silicon impurity at the Σ5 (210)[001] symmetric tilt boundary in fcc rhodium, substituted for Rh, areal solute concentration 6.19 atoms/nm² / PBEsol + Landauer transport (remark: the same calculation in r2SCAN missed its lab check on pure metals' clean boundaries; the solute changed the boundary's structure; may not be converged) / excess specific resistance relative to the clean boundary 0.177 fΩ m² / resistance–area product (RA) 0.494 fΩ m² / mean reflection coefficient for electrons 53.7 % / Landauer conductance per unit area 1.086 ×10¹⁵ S/m²
O interstitial at the Σ5 (210)[001] symmetric tilt GB of CsCl-structured RuAl, 2.51 solutes per nm² of boundary / LAK + Landauer transport (remark: the same calculation in r2SCAN missed its lab check on pure metals' clean boundaries; may not be converged) / excess specific resistance relative to the clean boundary 0.34 fΩ m² / resistance–area product (RA) 2.29 fΩ m² / mean reflection coefficient for electrons 75.3 % / Landauer conductance per unit area 0.3286 ×10¹⁵ S/m²
nitrogen-containing Σ = 3 (111)[1-10] symmetrical tilt (coherent twin) boundary in face-centred cubic Cu, interstitial solute, areal density 3.01 nm⁻² / r2SCAN + Landauer transport (remark: this method missed its lab check on pure metals' clean boundaries; may not be converged) / excess specific resistance relative to the clean boundary 0.506 fΩ m² / resistance–area product (RA) 0.531 fΩ m² / mean reflection coefficient for electrons 37.2 % / Landauer conductance per unit area 0.7006 ×10¹⁵ S/m²
Ni_Si substitutional defect at the (101) twin boundary of MnP-type NiSi, 0.99 solutes per nm² of boundary / r2SCAN + Landauer transport (remark: this method missed its lab check on pure metals' clean boundaries; a lower structure may exist; may not be converged) / excess specific resistance relative to the clean boundary 0.67 fΩ m² / resistance–area product (RA) 2.35 fΩ m² / mean reflection coefficient for electrons 59.4 % / Landauer conductance per unit area 0.2530 ×10¹⁵ S/m²
Cu-doped Σ9 (114)[1-10] symmetric tilt grain boundary in bcc Mo, substituted for Mo, areal solute concentration 4.75 atoms/nm² / PBEsol + Landauer transport (remark: the same calculation in r2SCAN missed its lab check on pure metals' clean boundaries; may not be converged) / excess specific resistance relative to the clean boundary 0.15 fΩ m² / resistance–area product (RA) 0.989 fΩ m² / mean reflection coefficient for electrons 55.6 % / Landauer conductance per unit area 0.5625 ×10¹⁵ S/m²
O at the Σ11 (113)[1-10] STGB of Ir (fcc), substituted for Ir, areal solute concentration 8.16 atoms/nm² / LAK + Landauer transport (remark: the same calculation in r2SCAN missed its lab check on pure metals' clean boundaries; the solute changed the boundary's structure) / excess specific resistance relative to the clean boundary 0.604 fΩ m² / resistance–area product (RA) 0.904 fΩ m² / mean reflection coefficient for electrons 64.4 % / Landauer conductance per unit area 0.7121 ×10¹⁵ S/m²
W at the (10-11)[1-210] symmetric tilt grain boundary in hcp Ru, substituted for Ru, areal solute concentration 7.6 atoms/nm² / PBEsol + Landauer transport (remark: the same calculation in r2SCAN missed its lab check on pure metals' clean boundaries; may not be converged) / excess specific resistance relative to the clean boundary 0.204 fΩ m² / resistance–area product (RA) 0.488 fΩ m² / mean reflection coefficient for electrons 44.1 % / Landauer conductance per unit area 0.9041 ×10¹⁵ S/m²
Mg substituting for Ni at the Σ5 (310)[001] symmetric tilt grain boundary in CsCl-type NiAl, 3.86 solute atoms per nm² / r2SCAN + Landauer transport (remark: this method missed its lab check on pure metals' clean boundaries; the solute changed the boundary's structure; may not be converged) / excess specific resistance relative to the clean boundary 0.343 fΩ m² / resistance–area product (RA) 0.918 fΩ m² / mean reflection coefficient for electrons 47.9 % / Landauer conductance per unit area 0.5217 ×10¹⁵ S/m²
interstitial O at the Σ11 (113)[1-10] symmetric tilt grain boundary in L12 Al3Sc, 1.81 solutes per nm² of boundary / LAK + Landauer transport (remark: the same calculation in r2SCAN missed its lab check on pure metals' clean boundaries; may not be converged) / excess specific resistance relative to the clean boundary 0 fΩ m² / resistance–area product (RA) 1.78 fΩ m² / mean reflection coefficient for electrons 50.3 % / Landauer conductance per unit area 0.2832 ×10¹⁵ S/m²
Ti substituting for Mo at the (112)[1-10] symmetric tilt grain boundary in C11b MoSi2, 2.44 solute atoms per nm² / r2SCAN + Landauer transport (remark: this method missed its lab check on pure metals' clean boundaries; may not be converged; sensitive to the cell, as the crystal has few channels) / excess specific resistance relative to the clean boundary 12.2 fΩ m² / resistance–area product (RA) 27.0 fΩ m² / mean reflection coefficient for electrons 77.8 % / Landauer conductance per unit area 0.02882 ×10¹⁵ S/m²